With r²SCAN, we obtain for HfTa2C2 (Immm) a mass per unit volume of 13.70 g/cm3, an energy relative to competing phases of 86 meV/atom, a cohesive energy of 8.27 eV per atom and a DOS(EF) of 0.28 per eV per atom.
With r²SCAN, we obtain for tetragonal Y2FeAl4Ge2 (I4/mmm) a mass per unit volume of 4.84 g/cm3, an energy relative to competing phases of -19 meV/atom, a cohesive energy of 4.48 eV per atom and a DOS(EF) of 0.36 per eV per atom.
Calculations on ZrCu (Cm) with r2SCAN+rVV10 yield a mass per unit volume of 7.48 g/cm3, an energy relative to competing phases of 22 meV/atom, a cohesive energy of 5.20 eV per atom and a DOS(EF) of 0.88 per eV per atom. In experiments on ZrCu (amorphous, metallic glass), the density is 7.33 g/cm³.
Calculations on orthorhombic Y3Cu4Si4 (Immm) with r²SCAN yield a mass per unit volume of 5.72 g/cm3, an energy relative to competing phases of 13 meV/atom, a cohesive energy of 4.92 eV per atom and a DOS(EF) of 0.20 per eV per atom.
Calculations on Ta3Sb (Pm-3n) with r²SCAN yield a mass per unit volume of 15.08 g/cm3, an energy relative to competing phases of -7 meV/atom, a cohesive energy of 6.77 eV per atom and a DOS(EF) of 0.30 per eV per atom.
With r²SCAN, we obtain for orthorhombic Li2CdSiO4 (Pnma) a mass per unit volume of 4.11 g/cm3, an energy relative to competing phases of -26 meV/atom and a cohesive energy of 4.92 eV per atom.
Calculations on cubic SrRh4Sb12 (Im-3) with r²SCAN yield a mass per unit volume of 7.84 g/cm3, an energy relative to competing phases of 38 meV/atom, a cohesive energy of 3.68 eV per atom and a DOS(EF) of 0.49 per eV per atom.
Calculations on monoclinic Sc11W12MoO48 (P2/m) with r2SCAN+U yield a mass per unit volume of 7.02 g/cm3 and an energy relative to competing phases of 0 meV/atom.
With r²SCAN, we obtain for hexagonal GdPt2In (P63/mmc) a mass per unit volume of 13.42 g/cm3, an energy relative to competing phases of -26 meV/atom, a cohesive energy of 5.48 eV per atom and a DOS(EF) of 0.48 per eV per atom.
Calculations on monoclinic In5Bi2 (C2/m) with r2SCAN+rVV10 yield a mass per unit volume of 8.36 g/cm3, an energy relative to competing phases of 63 meV/atom, a cohesive energy of 2.58 eV per atom and a DOS(EF) of 0.49 per eV per atom.
With r²SCAN, we obtain for collinsite (Ca2Mg(PO4)2·2H2O) a mass per unit volume of 2.97 g/cm3, an energy relative to competing phases of -8 meV/atom and a cohesive energy of 5.09 eV per atom. When Ca2Mg(PO4)2·2H2O (P-1) is measured, the density is 2.955 g/cm³ (collinsite, single crystal, calculated from X-ray cell).
With r2SCAN+rVV10, we obtain for orthorhombic Dy2SbSe (Pmmn) a mass per unit volume of 8.32 g/cm3, an energy relative to competing phases of 9 meV/atom and a DOS(EF) of 0.31 per eV per atom.